Computed values

According to r²SCAN+rVV10, W3VSe3Te5 (P3m1) has an electronic density of states near the Fermi level (within about 0.4 eV) of 0.124 states/eV per atom, a spin polarization near EF of 20.34 % and a maximum local spin moment of 1.178 μB.
At the r²SCAN+D3(BJ) level, Ag8CuSn3 (P3m1) (remark: doubtful) shows an electronic density of states near the Fermi level (within about 0.4 eV) of 0.343 states/eV per atom.